First-principles data

RPBE + a Boltzmann size-effect model run on ruthenium boride (Ru2B3) in P63/mmc, no. 194, orientation-averaged, single crystal, diffuse surface scattering (p = 0) (remark: not checked against measurements; its bulk resistivity comes from a calculation that missed its lab check) finished: square-wire resistivity at 295 K and 5 nm linewidth = 38.9 uOhm cm, square-wire resistivity at 295 K and 10 nm linewidth = 22.4 uOhm cm, square-wire resistivity at 295 K and 20 nm linewidth = 14.1 uOhm cm, square-wire resistivity at 295 K and 50 nm linewidth = 9.07 uOhm cm
rev-vdW-DF2 run on lone rhodium atom on a free-standing one-layer 1H-NbS2 membrane with one vacant S column (two S atoms missing), as adsorbed, periodic sheet model with 46 atoms finished: work function on the side with the atom = 5.97 eV
RPBE-D3//r2SCAN+rVV10 run on Hf(NEtMe)4 adsorbed on fluorinated monoclinic ZrO2(-111), with 18.0 F per nm², molecularly adsorbed at 0.75 per nm² (remark: not checked against measurements; partly dissociated, with a bond stretched by over 18%; the surface is metastable, as it has a lower form; a bond of the surface opens) finished: adsorption energy, negative when adsorption is favourable = -1.69 eV
rev-vdW-DF2 run on adsorbed CF3COOH on clean Pnma NiSi(010), with b the shortest cell edge, molecularly adsorbed at 0.89 per nm² (remark: the thin slab distorts; the surface is metastable, as it has a lower form; at best metastable, as a reacted form is lower in r2SCAN+rVV10) finished: shortest adsorbate–surface O–Si distance = 1.71 Å
r2SCAN+rVV10 run on a free-standing (001) film of 6 cation layers cut from polar orthorhombic (Pca21) HfO2, polar axis c, with 2 HCl taken up on each face per 26 Å² cell, faces named by its polarization as cut (remark: not checked against measurements; the film left that phase as it relaxed, and what it became depends on the search; sensitive to the arrangement of H) finished: vacuum level difference between the polar faces (positive minus negative) = -0.01 eV
rev-vdW-DF2 run on reaction RhI2(a) → RhI(a) + I(a) on RhSi(011) in the MnP structure with Si termination (axes b < a < c) (remark: this method missed its lab check) finished: intrinsic activation energy of the surface step, from the adsorbed reactant = 0.39 eV
r2SCAN+rVV10 run on clean Ru(0001), surface Ru atom (bonded to 9 Ru, and to O of the adsorbate; 0.1 Å above the adsorbate-free surface's top heavy atom) beside intact adsorbed HCOOH, adsorbed at a surface density of 0.99 × 10¹⁴ per cm² (remark: at best metastable, as a reacted form is lower) finished: minimum bond distance r_min(Ru–Ru) = 2.61 Å, d_max(Ru–Ru) = 2.73 Å, interatomic distance of the Ru-O bond (substrate to adsorbate) = 2.16 Å
ωB97M(2) with measured sublimation enthalpies run on reaction MoOCl3(g) + NH3(g) → Mo(s) + 1/2 N2(g) + 1/2 O2(g) + 3 HCl(g) (remark: the same calculation in ωB97M-V missed its lab check) finished: enthalpy change of the reaction at 298 K = 2.67 eV